| Compound | Case | Method | Remark | Dopant or impurity segregation energy, bulk Ru substitutional site as zero (negative if trapped) [eV] |
|---|---|---|---|---|
| P atom at the [1-210]-axis symmetric tilt grain boundary on the (10-12) plane of hcp Ru | solute on the Ru site 3.4 Å away from the interface plane, boundary area of 0.69 nm² per solute atom | DFT-r2SCAN | this method missed its lab check | -0.01 |